First-principles data

Q: What does binary-encounter-Bethe (BEB) theory on G0W0 levels//ωB97X-D3(BJ) give for gaseous SiCl(NCO) (name: chloro(isocyanato)silicon) (remark: this method missed its lab check)?
A: The peak total electron-impact ionization cross section is 11.0 Å².

Task: estimate the binary-encounter-Bethe (BEB) theory on G0W0 levels//ωB97X-D3(BJ) result for gaseous GeOF2 (name: difluorooxogermanium) (remark: this method missed its lab check).
Answer: peak total electron-impact ionization cross section 6.56 Å²

Q: What does binary-encounter-Bethe (BEB) theory on Hartree-Fock orbitals with an ωB97M-V threshold give for gaseous SiOCl(OH) (name: chloro(hydroxo)oxosilicon) (remark: this method missed its lab check)?
A: The peak total electron-impact ionization cross section is 8.51 Å².

Task: estimate the binary-encounter-Bethe (BEB) theory on G0W0 levels//ωB97X-D3(BJ) result for gaseous SbMe2(NCO) (name: (isocyanato)dimethylantimony) (remark: this method missed its lab check).
Answer: peak total electron-impact ionization cross section 15.5 Å²

Task: estimate the binary-encounter-Bethe (BEB) theory on G0W0 levels//ωB97X-D3(BJ) result for gaseous n-C3F7OCF=CF2 (name: perfluoro(propyl vinyl ether)) (remark: this method missed its lab check).
Answer: peak total electron-impact ionization cross section 20.0 Å²

Q: What does binary-encounter-Bethe (BEB) theory on G0W0 levels//ωB97X-D3(BJ) give for gaseous InO2 (name: indium dioxide) (remark: this method missed its lab check)?
A: The peak total electron-impact ionization cross section is 7.74 Å².

Task: estimate the binary-encounter-Bethe (BEB) theory on Hartree-Fock orbitals with an ωB97M-V threshold result for gaseous SnMe3I (name: iodotrimethyltin) (remark: this method missed its lab check).
Answer: peak total electron-impact ionization cross section 18.4 Å²

Q: What does binary-encounter-Bethe (BEB) theory on G0W0 levels//ωB97X-D3(BJ) give for gaseous PH2(CF3) (name: (trifluoromethyl)phosphine) (remark: this method missed its lab check)?
A: The peak total electron-impact ionization cross section is 8.80 Å².

Task: estimate the binary-encounter-Bethe (BEB) theory on G0W0 levels//ωB97X-D3(BJ) result for gaseous CH2(SiCl3)2 (name: bis(trichlorosilyl)methane) (remark: this method missed its lab check).
Answer: peak total electron-impact ionization cross section 27.7 Å²

Q: What does binary-encounter-Bethe (BEB) theory on Hartree-Fock orbitals with an ωB97M-V threshold give for gaseous InMe(OMe) (name: methoxo(methyl)indium) (remark: this method missed its lab check)?
A: The peak total electron-impact ionization cross section is 11.6 Å².

Q: What does binary-encounter-Bethe (BEB) theory on Hartree-Fock orbitals with an ωB97M-V threshold give for gaseous SnH3(SiH3) (name: trihydrido(silyl)tin) (remark: this method missed its lab check)?
A: The peak total electron-impact ionization cross section is 9.73 Å².

Q: What does binary-encounter-Bethe (BEB) theory on Hartree-Fock orbitals with an ωB97M-V threshold give for gaseous GeF2I2 (name: difluorodiiodogermane) (remark: this method missed its lab check)?
A: The peak total electron-impact ionization cross section is 13.3 Å².

Task: estimate the binary-encounter-Bethe (BEB) theory on Hartree-Fock orbitals with an ωB97M-V threshold result for gaseous AlMe2Ph (name: dimethyl(phenyl)aluminium) (remark: this method missed its lab check).
Answer: peak total electron-impact ionization cross section 21.6 Å²

Task: estimate the binary-encounter-Bethe (BEB) theory on Hartree-Fock orbitals with an ωB97M-V threshold result for gaseous PHF (name: fluorohydridophosphorus) (remark: this method missed its lab check).
Answer: peak total electron-impact ionization cross section 4.53 Å²

Task: estimate the binary-encounter-Bethe (BEB) theory on G0W0 levels//ωB97X-D3(BJ) result for gaseous BFCl (name: chlorofluoroboron) (remark: this method missed its lab check).
Answer: peak total electron-impact ionization cross section 5.99 Å²

Task: estimate the binary-encounter-Bethe (BEB) theory on G0W0 levels//ωB97X-D3(BJ) result for gaseous Pd(NH2)(hfac) (name: amido(hexafluoroacetylacetonato)palladium) (remark: not checked against measurements).
Answer: peak total electron-impact ionization cross section 26.8 Å² and electron energy at the peak of the ionization cross section 100 eV

Q: What does binary-encounter-Bethe (BEB) theory on Hartree-Fock orbitals with an ωB97M-V threshold give for gaseous Y(iPr-fmd)3 (name: tris(N,N'-diisopropylformamidinato)yttrium) (remark: not checked against measurements)?
A: The peak total electron-impact ionization cross section is 69.4 Å² and the electron energy at the peak of the ionization cross section is 76 eV.

Task: estimate the binary-encounter-Bethe (BEB) theory on G0W0 levels//ωB97X-D3(BJ) result for gaseous SnMe(NH2) (name: amido(methyl)tin) (remark: this method missed its lab check).
Answer: peak total electron-impact ionization cross section 10.9 Å²

Task: estimate the binary-encounter-Bethe (BEB) theory on G0W0 levels//ωB97X-D3(BJ) result for gaseous MoCp(NH2) (name: amido(cyclopentadienyl)molybdenum) (remark: not checked against measurements).
Answer: peak total electron-impact ionization cross section 22.9 Å² and electron energy at the peak of the ionization cross section 68 eV

Task: estimate the binary-encounter-Bethe (BEB) theory on G0W0 levels//ωB97X-D3(BJ) result for gaseous Co(acac)(C4H6) (name: (acetylacetonato)(butadiene)cobalt) (remark: not checked against measurements; spin-contaminated).
Answer: peak total electron-impact ionization cross section 30.5 Å² and electron energy at the peak of the ionization cross section 82 eV

Q: What does binary-encounter-Bethe (BEB) theory on G0W0 levels//ωB97X-D3(BJ) give for gaseous TaMeCl2 (name: dichloro(methyl)tantalum) (remark: not checked against measurements; a ground state's spin is unsure)?
A: The peak total electron-impact ionization cross section is 15.7 Å² and the electron energy at the peak of the ionization cross section is 66 eV.

Task: estimate the binary-encounter-Bethe (BEB) theory on G0W0 levels//ωB97X-D3(BJ) result for gaseous MoCl5(SMe) (name: pentachloro(methanethiolato)molybdenum) (remark: not checked against measurements; spin-contaminated).
Answer: peak total electron-impact ionization cross section 29.7 Å² and electron energy at the peak of the ionization cross section 68 eV

Q: What does binary-encounter-Bethe (BEB) theory on Hartree-Fock orbitals with an ωB97M-V threshold give for gaseous SiEtCl2 (name: dichloro(ethyl)silicon) (remark: this method missed its lab check)?
A: The peak total electron-impact ionization cross section is 14.4 Å².

Task: estimate the binary-encounter-Bethe (BEB) theory on Hartree-Fock orbitals with an ωB97M-V threshold result for gaseous BHFCl (name: chlorofluoroborane) (remark: this method missed its lab check).
Answer: peak total electron-impact ionization cross section 5.72 Å²